Simulation summary

When Mn12Si3Ge (space group Pm-3m, #221) is calculated with PBEsol (remark: doubtful), the ΔH_mix relative to Mn3Ge (Fm-3m) and Mn3Si (Fm-3m) is 2.564 meV/atom, the Poisson's ratio from the Hill-averaged bulk and shear moduli is 0.301, the longitudinal acoustic velocity (polycrystalline average) is 6.792 km s⁻¹, the shear sound speed (polycrystalline) is 3.627 km s⁻¹ and the θ_D from the mean sound velocity is 543.5 K.